Simulation summary

a Ga dangling bond (backed by two As and one O) near the interface of Al2O3 on cation-terminated In0.5Ga0.5As(001), 0.3 Å into the In0.5Ga0.5As from interface 2, the lower cation-terminated (001) face of In0.5Ga0.5As against Al2O3 | DFT-HSE06 (remark: one site in one model; one charge is only metastable; its depth differs with its charge; this method failed its lab check on Si and SiC) | Fermi level position above the In0.5Ga0.5As VBM where the stable charge state changes between +1 and -1: 1.04 eV | Fermi level position above the In0.5Ga0.5As VBM where the stable charge state changes between 0 and -1: 0.91 eV